First-principles data

formula; system; functional; remark; result
bare (110) face of RuAl; Ti atom (bonded to 4 Br, and to Ru of the surface) of intact adsorbed TiBr4, surface concentration Γ = 1.00 nm⁻²; r2SCAN+rVV10; "partly dissociated, with a bond stretched by over 18%; at best metastable, as a reacted form is lower"; "smallest bonded Ti–Br distance 2.56 Å; Ti-Br bond length (max) 2.76 Å; adsorbate–surface Ti–Ru bond length 2.11 Å; height h above the top non-H atom of the adsorbate-free slab 2.0 Å"
β-Si3N4(0001) surface with 6.0 NH2 and 6.0 NH groups per nm²; Ti atom (bonded to 4 Br, and to N of the surface) of intact adsorbed TiBr4, surface concentration Γ = 0.67 nm⁻²; r2SCAN+rVV10; -; "smallest bonded Ti–Br distance 2.39 Å; Ti-Br bond length (max) 2.48 Å; adsorbate–surface Ti–N bond length 2.10 Å; height h above the top non-H atom of the adsorbate-free slab 2.1 Å"
bare Ru(0001); Ti atom (bonded to 4 Br, and to 4 Ru of the surface) of intact adsorbed TiBr4, coverage 0.99 per nm²; r2SCAN+rVV10; partly dissociated, with a bond stretched by over 18%; "smallest bonded Ti–Br distance 2.53 Å; Ti-Br bond length (max) 2.87 Å; shortest Ti–Ru bond length to the surface 2.38 Å; d_max(Ti–Ru_surf) 3.06 Å; height h above the top non-H atom of the adsorbate-free slab 2.0 Å"